- AgTe5 in Cmcm, (021)-oriented surface: r2SCAN meta-GGA surface formation energy 0.22 J/m2
- HfMoTc in Cmcm, (010)-oriented surface: r2SCAN meta-GGA surface formation energy 2.53 J/m2
- Y3Zn2Al in P-3m1, (01-14) surface: r²SCAN+rVV10 surface formation energy 1.34 J/m2
- HgLi4Mg in P-3m1, (02-21)-oriented surface: r2SCAN meta-GGA (remark: perhaps lowered by a distortion) surface formation energy 0.62 J/m2
- AgMgGaSe3 in P21, (001) surface: r2SCAN meta-GGA surface formation energy 0.33 J/m2
- diopside (calcium magnesium metasilicate) in C2/c, (010)-oriented surface: r2SCAN meta-GGA surface formation energy 1.12 J/m2
- GaSn6Te8 in R-3, (01-12) surface: r²SCAN+rVV10 surface formation energy 0.27 J/m2
- AsBe2N3 in Cmc2_1, (100)-oriented surface: r2SCAN meta-GGA surface formation energy 1.57 J/m2
- hcp hafnium, (10-12)-oriented surface: r²SCAN+rVV10 surface formation energy 2.35 J/m2
- InSSc2 in P6_3/mmc, (20-21)-oriented surface: r²SCAN+rVV10 surface formation energy 1.18 J/m2
- CaFeGe2Mn in P4/nmm, (104)-oriented surface: r2SCAN meta-GGA (remark: perhaps lowered by a distortion) surface formation energy 1.18 J/m2
- Mg4O16ThTi5 in Cm, (111)-oriented surface: r2SCAN meta-GGA surface formation energy 0.93 J/m2
- Cu2P2Y in P-3m1, (10-11)-oriented surface: r2SCAN meta-GGA surface formation energy 0.76 J/m2
- Mo6Ni7 in R-3m, (0001)-oriented surface: r2SCAN meta-GGA surface formation energy 2.65 J/m2
- CoSi4 in I4/mmm, (314)-oriented surface, no spin: DFT (PBEsol) surface formation energy 1.45 J/m2
- Be15O16Ru in Cm, (021)-oriented surface: r2SCAN meta-GGA surface formation energy 1.14 J/m2